Calculated properties

MACE-MPA-0 (machine-learned potential) gives W7Cr6 [R-3m] a modulus of rigidity (Hill average) of 97.73 GPa, a polycrystalline Young's modulus (Hill) of 261.2 GPa, a C11 of 387.7 GPa, a C12 of 198.9 GPa, a C13 of 200.9 GPa and a C33 of 417.3 GPa.

PET-OMat-S (machine-learned potential) gives Cu6NiPt3Sc6 [P-6, no. 174] a modulus of rigidity (Hill average) of 34.59 GPa, a polycrystalline Young's modulus (Hill) of 93.27 GPa, a maximum zone-centre vibrational frequency of the computational cell of 273.4 1/cm, a mixing energy relative to Sc3Ni2Cu3 and Sc3Pt2Cu3 in the P-62m structure of 5.355 meV atom⁻¹, a Poisson's ratio from the Hill-averaged bulk and shear moduli of 0.348 and a longitudinal sound velocity v_l (polycrystalline) of 4.335 km s⁻¹.

PET-MAD-S 1.6 (machine-learned potential) predicts that NaLiZnTe2 [P3m1] has a modulus of rigidity (Hill average) of 16.18 GPa, a polycrystalline Young's modulus (Hill) of 40.44 GPa, a C11 of 60.47 GPa, a C12 of 19.14 GPa, a C13 of 11.97 GPa and a C33 of 41.60 GPa.

PET-OMAD-S (machine-learned potential) gives BBrCl4Sc4 [C2/m, no. 12] a modulus of rigidity (Hill average) of 25.10 GPa, a polycrystalline Young's modulus (Hill) of 59.77 GPa, a Poisson's ratio from the Hill-averaged bulk and shear moduli of 0.191, a longitudinal sound velocity v_l (polycrystalline) of 4.445 km s⁻¹, a polycrystalline transverse sound velocity of 2.747 km s⁻¹ and a Debye temperature from elastic constants of 329.1 K.

SevenNet-l3i5+D3(BJ) (machine-learned potential) gives Si3GeS4Se4 [P1] a modulus of rigidity (Hill average) of 9.15 GPa, a polycrystalline Young's modulus (Hill) of 22.83 GPa, a maximum zone-centre vibrational frequency of the computational cell of 554.9 1/cm, a mixing energy relative to SiSSe and GeSSe in the P21/c structure of 1.638 meV atom⁻¹ and a Poisson's ratio from the Hill-averaged bulk and shear moduli of 0.248.

MACE-MPA-0 (machine-learned potential) predicts that Ga2Mo2Ti [P4/mbm, no. 127] has a modulus of rigidity (Hill average) of 82.87 GPa, a polycrystalline Young's modulus (Hill) of 217.8 GPa, a C11 of 266.7 GPa, a C12 of 144.4 GPa, a C13 of 161.5 GPa and a C33 of 294.6 GPa.

MEAM (force field) gives Co3Ni5 [Cmmm, no. 65] a modulus of rigidity (Hill average) of 93.95 GPa, a polycrystalline Young's modulus (Hill) of 243.9 GPa, a Poisson's ratio from the Hill-averaged bulk and shear moduli of 0.298, a longitudinal sound velocity v_l (polycrystalline) of 6.065 km s⁻¹, a polycrystalline transverse sound velocity of 3.254 km s⁻¹ and a Debye temperature from elastic constants of 486.4 K.

PBEsol predicts that CsAuClF2 [C2/m] has a modulus of rigidity (Hill average) of 3.37 GPa, a polycrystalline Young's modulus (Hill) of 9.11 GPa, a Poisson's ratio from the Hill-averaged bulk and shear moduli of 0.350, a longitudinal sound velocity v_l (polycrystalline) of 1.720 km s⁻¹ and a polycrystalline transverse sound velocity of 0.825 km s⁻¹.

MACE-MPA-0 (machine-learned potential) predicts that BaBi2O6 [P-31m, no. 162] has a modulus of rigidity (Hill average) of 24.66 GPa, a polycrystalline Young's modulus (Hill) of 65.24 GPa, a C11 of 130.9 GPa, a C12 of 73.57 GPa, a C13 of 32.21 GPa and a C33 of 67.26 GPa.

PBEsol predicts that Cd3In2O6 [R3m, no. 160] has a modulus of rigidity (Hill average) of 24.83 GPa, a polycrystalline Young's modulus (Hill) of 69.90 GPa, a C11 of 166.7 GPa, a C12 of 125.1 GPa and a C13 of 92.88 GPa.

PBEsol gives AlCuHg2Se4 [I-4, no. 82] a modulus of rigidity (Hill average) of 20.22 GPa, a polycrystalline Young's modulus (Hill) of 54.64 GPa, a C11 of 78.29 GPa, a C12 of 53.73 GPa, a C13 of 52.95 GPa and a C33 of 74.67 GPa.

PET-OMAD-S (machine-learned potential) gives In4GaAs5 [R3m] a modulus of rigidity (Hill average) of 25.82 GPa, a polycrystalline Young's modulus (Hill) of 66.73 GPa, a C11 of 92.70 GPa, a C12 of 34.99 GPa, a C13 of 30.96 GPa and a C33 of 102.3 GPa.

PET-MAD-S 1.6 (machine-learned potential) predicts that BaSiF6 [Fm-3m] has a modulus of rigidity (Hill average) of 11.68 GPa, a polycrystalline Young's modulus (Hill) of 32.62 GPa, a C11 of 118.4 GPa, a C12 of 20.01 GPa, a C44 of 1.65 GPa and a Poisson's ratio from the Hill-averaged bulk and shear moduli of 0.397.

MACE-MPA-0 (machine-learned potential) predicts that AlNTaTi [P-6m2, no. 187] has a modulus of rigidity (Hill average) of 112.0 GPa, a polycrystalline Young's modulus (Hill) of 283.9 GPa, a C11 of 338.2 GPa, a C12 of 141.5 GPa, a C13 of 129.1 GPa and a C33 of 356.6 GPa.

PET-OMAD-S+D3(BJ) (machine-learned potential) predicts that As2GaIn3N2 [Cm, no. 8] has a modulus of rigidity (Hill average) of 36.86 GPa, a polycrystalline Young's modulus (Hill) of 97.60 GPa, a Poisson's ratio from the Hill-averaged bulk and shear moduli of 0.324, a Vickers hardness H_V from an empirical formula of 5.566 GPa, a longitudinal sound velocity v_l (polycrystalline) of 4.702 km s⁻¹ and a polycrystalline transverse sound velocity of 2.401 km s⁻¹.

PET-OMat-S (machine-learned potential) gives Ni6Rh3TaV2 [C2/m, no. 12] a modulus of rigidity (Hill average) of 107.0 GPa, a polycrystalline Young's modulus (Hill) of 276.2 GPa, a maximum zone-centre vibrational frequency of the computational cell of 258.7 1/cm, a mixing energy relative to VRhNi2 and TaRhNi2 in the P4/mmm structure of 9.206 meV atom⁻¹, a Poisson's ratio from the Hill-averaged bulk and shear moduli of 0.290 and a longitudinal sound velocity v_l (polycrystalline) of 5.881 km s⁻¹.

PET-OMAD-S (machine-learned potential) gives AgHg2Pd4Ta2 [C2/m, no. 12] a modulus of rigidity (Hill average) of 49.90 GPa, a polycrystalline Young's modulus (Hill) of 136.5 GPa, a maximum zone-centre vibrational frequency of the computational cell of 194.3 1/cm, a mixing energy relative to Ta2Pd4Hg3 and Ta2Pd4Ag3 in the C2/m structure of 6.457 meV atom⁻¹, a Poisson's ratio from the Hill-averaged bulk and shear moduli of 0.368 and a longitudinal sound velocity v_l (polycrystalline) of 4.035 km s⁻¹.

PBEsol predicts that Pb4SnTe5 [Immm, no. 71] has a modulus of rigidity (Hill average) of 28.04 GPa, a polycrystalline Young's modulus (Hill) of 69.70 GPa, a Poisson's ratio from the Hill-averaged bulk and shear moduli of 0.243, a longitudinal sound velocity v_l (polycrystalline) of 3.215 km s⁻¹ and a polycrystalline transverse sound velocity of 1.874 km s⁻¹.

EAM (force field) gives Ta8Ti [I4/mmm, no. 139] a modulus of rigidity (Hill average) of 64.43 GPa, a polycrystalline Young's modulus (Hill) of 172.6 GPa, a C11 of 237.0 GPa, a C12 of 150.0 GPa, a C13 of 149.7 GPa and a C33 of 240.4 GPa.

MACE-MPA-0 (machine-learned potential) predicts that BaPt2Zn2 [I4/mmm] has a modulus of rigidity (Hill average) of 24.19 GPa, a polycrystalline Young's modulus (Hill) of 66.03 GPa, a C11 of 118.9 GPa, a C12 of 47.68 GPa, a C13 of 73.44 GPa and a C33 of 110.5 GPa.

MACE-MPA-0 (machine-learned potential) gives C4Nb3Ta5 [Cm, no. 8] a modulus of rigidity (Hill average) of 113.0 GPa, a polycrystalline Young's modulus (Hill) of 297.6 GPa and a Poisson's ratio from the Hill-averaged bulk and shear moduli of 0.317.

MACE-MPA-0 (machine-learned potential) predicts that Ir3RuS8 [R-3, no. 148] has a modulus of rigidity (Hill average) of 126.7 GPa, a polycrystalline Young's modulus (Hill) of 311.5 GPa, a maximum zone-centre vibrational frequency of the computational cell of 370.6 1/cm, a mixing energy relative to IrS2 and RuS2 in the Pa-3 structure of -7.159 meV atom⁻¹, a Poisson's ratio from the Hill-averaged bulk and shear moduli of 0.230 and a longitudinal sound velocity v_l (polycrystalline) of 6.565 km s⁻¹.

PET-OMat-S (machine-learned potential) gives Pt3Sn4 [C2/m, no. 12] a modulus of rigidity (Hill average) of 29.04 GPa, a polycrystalline Young's modulus (Hill) of 79.09 GPa, a Poisson's ratio from the Hill-averaged bulk and shear moduli of 0.362, a longitudinal sound velocity v_l (polycrystalline) of 3.384 km s⁻¹, a polycrystalline transverse sound velocity of 1.575 km s⁻¹ and a Debye temperature from elastic constants of 190.0 K.

SevenNet-0 (machine-learned potential) predicts that Cs2SnF6 [Fm-3m] has a modulus of rigidity (Hill average) of 4.98 GPa, a polycrystalline Young's modulus (Hill) of 13.09 GPa, a C11 of 18.26 GPa, a C12 of 8.36 GPa, a C44 of 5.01 GPa and a Poisson's ratio from the Hill-averaged bulk and shear moduli of 0.313.